First-principles data

Crystal & Symmetry & Case & Functional & Calculated band gap E$_{g}$ [eV] \\
\hline
cubic Li$_{2}$CuBi & Fm$\bar{3}$m, no. 225 & pressure: 12 GPa & DFT (LDA) & 0.00 \\
monoclinic ordered Ga$_{0.5}$Al$_{0.5}$N & Cm, no. 8 & -3.6% (100) biaxial strain, out-of-plane dimension fixed & HSE06@PBE & 4.58 \\
ScInN2 & P4/mmm & +1% uniaxial strain along [001] & DFT-PBEsol & 0.54 \\
rhombohedral Sc$_{2}$PbHfO$_{6}$ & R$\bar{3}$, no. 148 & pressure: 3 GPa & PBE0 & 5.12 \\
rhombohedral MgBi$_{2}$TiO$_{6}$ & R$\bar{3}$, no. 148 & - & HSEsol & 3.74 \\
monoclinic ordered Hf$_{0.5}$Zr$_{0.5}$Se$_{2}$ & P2$_{1}$/m, no. 11 & - & DFT-PBEsol & 0.57 \\
RePBr & P-6m2 & - & HSEsol & 0.00 \\
rhombohedral ordered AlAs$_{0.5}$Sb$_{0.5}$ & R3m, no. 160 & - & PBE0@PBE & 1.71 \\